Computed values

rhombohedral RbSbF6 (R-3) / SevenNet-l3i5 (machine-learned potential) (remark: doubtful: it relaxed to a cell whose proportions differ from the given one's by over 8%; without LO-TO splitting) / maximum zone-center phonon frequency (no LO-TO splitting): 614 cm^-1